At the r2SCAN with spin-orbit coupling level, PbPoS3 (space group R3c) shows a r2SCAN spin splitting at the conduction band minimum of 86 meV, a r²SCAN linear spin-splitting constant α_CBM of 1.06 eV Å, a Rashba contribution to the spin texture at the conduction band edge (r2SCAN) of 100 %, a fraction of the CBM spin texture along a single axis (r2SCAN) of 50 %, a r2SCAN overall share of conduction-band-edge spins along a single axis of 50 % and a r2SCAN VBM valley splitting of 0.000 meV. At the r2SCAN with spin-orbit coupling level, LuBiB15C11N15H26Te3 (space group P1) shows a r2SCAN spin splitting at the conduction band minimum of 108 meV, a r²SCAN linear spin-splitting constant α_CBM of 1.67 eV Å, a Rashba contribution to the spin texture at the conduction band edge (r2SCAN) of 100 %, a fraction of the CBM spin texture along a single axis (r2SCAN) of 53 %, a r2SCAN overall share of conduction-band-edge spins along a single axis of 53 % and a r2SCAN VBM valley splitting of 0.000 meV. According to r2SCAN with spin-orbit coupling, BiZn(OH)Te2·3H2O (space group Cm) has a r2SCAN spin splitting at the conduction band minimum of 46 meV, a r²SCAN linear spin-splitting constant α_CBM of 0.99 eV Å, a Rashba contribution to the spin texture at the conduction band edge (r2SCAN) of 98 %, a fraction of the CBM spin texture along a single axis (r2SCAN) of 62 %, a r2SCAN overall share of conduction-band-edge spins along a single axis of 62 % and a r2SCAN VBM valley splitting of 0.000 meV. According to r2SCAN with spin-orbit coupling, Pb2BiAsF4 (space group P3m1) has a r2SCAN spin splitting at the conduction band minimum of 136 meV, a r²SCAN linear spin-splitting constant α_CBM of 2.23 eV Å, a Rashba contribution to the spin texture at the conduction band edge (r2SCAN) of 100 %, a fraction of the CBM spin texture along a single axis (r2SCAN) of 50 %, a r2SCAN overall share of conduction-band-edge spins along a single axis of 50 % and a r2SCAN VBM valley splitting of 0.000 meV.